When the (100) facet of yttrium scandium zirconium antimonide YSc$_2$ZrSb$_2$ (I4mm, tetragonal) (8.3 Å slab) is calculated with HSE06, the work function Φ is 3.43 eV.
We ran N12 on a neutral O vacancy (site 8 of 8) in magnesium cadmium zinc oxide Mg$_2$CdZn$_5$O$_8$ (R3m, rhombohedral) (pure-element reservoirs, 48-atom supercell) (remark: doubtful: it includes the strain energy of another functional's geometry) and found that its ΔE$_f$ is 1.86 eV.
We ran r2SCAN+D3(BJ) on Sn replacing In in magnesium indium nitride Mg$_6$In$_2$N (P4/mmm, tetragonal) (substituted fraction x = 1/8) and found that its substitution energy is -0.23 eV.
When a neutral Ag vacancy (site 2 of 3) in Pt$_2$Ag$_3$ intermetallic (P2/m, monoclinic) (30-atom host supercell, Pt-rich regime) is calculated with PBEsol, the ΔE$_f$ is 1.28 eV.
We ran r2SCAN on N substituting for O in K2LaO6I (Fm-3m) (16.7% N) and found that its net spin magnetic moment per cell is 1 Bohr magnetons and its highest spin moment of any atom is 0.673 Bohr magnetons.
When the (11-20) facet of scandium indium gallium nitride ScIn$_3$GaN$_5$ (R3m, rhombohedral) (3.4 Å slab) is calculated with AM05, the calculated direct band gap is 1.534 eV.
When H substituting for O (site 3 of 3) in beta-SeO2 (Pmc21) (1 in 16) is calculated with HSE06+D3(BJ), the calculated E$_{LUMO}$ − E$_{HOMO}$ is 1.597 eV, the net spin magnetic moment per cell is 1 Bohr magnetons and the highest spin moment of any atom is 0.204 Bohr magnetons.
When the (001) surface of Co3Pt4Ni2 (C2/m) (15.0 Å film) is calculated with HSE06, the work function Φ is 4.24 eV.
We ran SevenNet-0 (machine-learned potential) on the (101) facet of beryllium copper iodide BeCu$_2$I$_4$ (I-42m, tetragonal) (5.3 Å slab) and found that its specific surface energy is 0.06 J/m^2.
We ran HSE06 on the magnesium cadmium zinc telluride MgCdZn$_3$Te$_5$ (Cm, monoclinic) and found that its calculated energy band gap is 2.15 eV.
We ran HSE06 on ZrTiMoCu intermetallic (F-43m, cubic) and found that its density of states N(E) averaged over approximately E$_F$ ± 0.4 eV is 0.612 states/eV per atom.
When Zr substituting for Ti (next to 6 N) in Ti5Al2CN2 (R-3m) (1 in 20) is calculated with PET-MAD-S 1.6 (machine-learned potential), the substitution energy is 0.58 eV.